* Hf2NbC2N [I4mm, #107]: DFT (PBEsol) (remark: without LO-TO splitting) ω_max(Γ) 624 1/cm